First-principles data

According to LAK on r2SCAN geometries, an O atom (bonded to 3 In and 1 Zn; 3.14 Å from the defect) at an O vacancy (charge +2; the missing O was bonded to 2 In and 2 Ga; nearest metals Ga at 2.4 Å, In at 2.5 Å, Ga at 2.6 Å, In at 2.9 Å and In at 3.6 Å) in non-crystalline In–Ga–Zn oxide with [In]:[Ga]:[Zn] = 2:3:1 (remark: such values missed their lab check; a learned potential made the glass) has a ¹⁷O quadrupolar coupling constant C_Q of -2.66 MHz. According to r²SCAN, an O atom (bonded to 2 In and 1 Ga; 3.92 Å from the defect) at an O vacancy holding one H (charge -1; as H on metal; the missing O was bonded to 1 In, 1 Ga and 2 Zn; nearest metals Ga at 1.8 Å, Zn at 1.8 Å, In at 2.4 Å, Zn at 2.4 Å and Ga at 2.6 Å) in non-crystalline In–Ga–Zn oxide with [In]:[Ga]:[Zn] = 3:2:1 (remark: such values missed their lab check; a learned potential made the glass; it may ionize in a larger cell; metals trap two of the electrons, and in HSE06 such forms are almost never as stable as charge +1) has a ¹⁷O quadrupolar coupling constant C_Q of 3.59 MHz and an EFG asymmetry parameter η of 0.40. According to r²SCAN, an O atom (bonded to 2 Ga and 1 Zn; 2.95 Å from the defect) at an O vacancy holding one H (charge +1; as H on metal; the missing O was bonded to 2 Ga and 1 Zn; nearest metals Ga at 1.7 Å, Zn at 2.0 Å, Ga at 2.9 Å, Zn at 3.1 Å and Ga at 3.4 Å) in amorphous gallium zinc oxide with an atomic Ga:Zn ratio of 1:5 (remark: such values missed their lab check; a learned potential made the glass) has a ¹⁷O quadrupolar coupling constant C_Q of 4.95 MHz and an EFG asymmetry parameter η of 0.73. At the r2SCAN with semicore states level, an O atom (bonded to 3 In and 1 Ga at 2.00 to 2.40 Å) in non-crystalline In–Ga–Zn oxide with [In]:[Ga]:[Zn] = 2:1:2 (defect-free, quenched sample 7) (remark: such values missed their lab check; a learned potential made the glass) shows a ¹⁷O quadrupolar coupling constant C_Q of 2.20 MHz. According to HSE06 on r2SCAN geometries, an O atom (bonded to 1 In, 1 Ga and 2 Zn; 2.81 Å from the defect) at an O vacancy (charge +2; the missing O was bonded to 1 Ga and 2 Zn; nearest metals Zn at 2.2 Å, Ga at 2.7 Å, Zn at 2.8 Å, Zn at 3.0 Å and Ga at 3.5 Å) in non-crystalline InGaZnO4 formed by cooling at 3 kelvin per picosecond (remark: such values missed their lab check; a learned potential made the glass; includes a lasting rearrangement of the glass) has a ¹⁷O quadrupolar coupling constant C_Q of 4.26 MHz. According to r2SCAN with semicore states, an O atom (bonded to 2 In and 2 Zn at 1.94 to 2.23 Å) in non-crystalline In–Ga–Zn oxide with [In]:[Ga]:[Zn] = 1:3:2 (defect-free, quenched sample 8) (remark: such values missed their lab check; a learned potential made the glass) has a ¹⁷O quadrupolar coupling constant C_Q of -1.64 MHz. According to r2SCAN with semicore states, an O atom (bonded to 4 In at 2.08 to 2.28 Å) in non-crystalline In–Ga–Zn oxide with [In]:[Ga]:[Zn] = 10:1:1 (defect-free, quenched sample 7) (remark: such values missed their lab check; a learned potential made the glass) has a ¹⁷O quadrupolar coupling constant C_Q of -1.37 MHz. According to HSE06 on r2SCAN geometries, an O atom (bonded to 3 Ga; 2.00 Å from the defect) at an O vacancy holding one H (charge -1; as H on metal; the missing O was bonded to 3 Ga; nearest metals Ga at 1.5 Å, Ga at 2.1 Å, Ga at 2.4 Å, Ga at 3.7 Å and Ga at 3.8 Å) in non-crystalline In–Ga–Zn oxide with [In]:[Ga]:[Zn] = 1:4:1 (remark: such values missed their lab check; a learned potential made the glass; metals trap two of the electrons, and in HSE06 such forms are almost never as stable as charge +1) has a ¹⁷O quadrupolar coupling constant C_Q of 6.01 MHz. At the r²SCAN level, an O atom (bonded to 2 In and 1 Ga; 3.40 Å from the defect) at interstitial H (charge +1; as a hydroxyl; nearest metals In at 2.5 Å, In at 2.6 Å, In at 2.8 Å, Ga at 2.8 Å and In at 3.1 Å) in amorphous In-Ga oxide (In:Ga = 2:1) (remark: such values missed their lab check; a learned potential made the glass) shows a ¹⁷O quadrupolar coupling constant C_Q of 4.81 MHz and an EFG asymmetry parameter η of 0.25. At the r²SCAN level, an O atom (bonded to 3 Ga; 3.69 Å from the defect) at interstitial H (charge -1; as H on metal; nearest metals Ga at 1.6 Å, Zn at 2.1 Å, Ga at 2.9 Å, Zn at 3.0 Å and Zn at 3.3 Å) in amorphous gallium zinc oxide with an atomic Ga:Zn ratio of 1:1 (remark: such values missed their lab check; a learned potential made the glass; usually not the lowest form at this charge) shows a ¹⁷O quadrupolar coupling constant C_Q of 4.33 MHz and an EFG asymmetry parameter η of 0.65. At the HSE06 on r2SCAN geometries level, an O atom (bonded to 2 Ga and 1 Zn; 3.84 Å from the defect) at interstitial H (charge +1; as a hydroxyl; nearest metals Ga at 2.4 Å, Zn at 2.6 Å, Ga at 2.6 Å, Zn at 3.1 Å and Ga at 3.1 Å) in amorphous Ga-Zn oxide (Ga:Zn = 5:1) (remark: such values missed their lab check; a learned potential made the glass; includes a lasting rearrangement of the glass) shows a ¹⁷O quadrupolar coupling constant C_Q of 5.84 MHz. At the HSE06 on r2SCAN geometries level, an O atom (bonded to 1 In and 2 Zn; to 2 In and 2 Zn without the defect; 1.89 Å from the defect) at interstitial H (charge +1; as a hydroxyl; nearest metals Zn at 2.4 Å, Zn at 2.5 Å, Zn at 2.6 Å, In at 2.7 Å and Zn at 3.0 Å) in amorphous In-Zn oxide (In:Zn = 1:2) (remark: such values missed their lab check; a learned potential made the glass) shows a ¹⁷O quadrupolar coupling constant C_Q of 4.80 MHz.